Computed values

## S-on-O substitution near the interface between an amorphous HfO₂ overlayer and a WS₂ monolayer, 3.0 Å from interface 1 in a-HfO₂, coordinated by 3 Hf
HISS results
remark: one site in one model; one charge is only metastable; includes a wider rearrangement of the stack; the same calculation in HSE06 missed its lab check
CTL (+1/0) referenced to the VBM of single-layer WS₂: -0.31 eV